crystal & space group & case & functional & remark & isotropic ²⁹Si hyperfine coupling a [MHz] & axial ²⁹Si hyperfine coupling b (A∥ = a + 2b) [MHz] \\
\hline
diamond cubic Si & Fd-3m & interstitial C, charge +1, spin 1/2, about C2v symmetry, nucleus: Si with 4 Si at 2.29 to 2.36 Å, 3.39 Å from the atom with the most spin, mean of 2 alike & r2SCAN on HSE06 geometries & the isotropic part lacks core polarization & -38.4 & -5.63 \\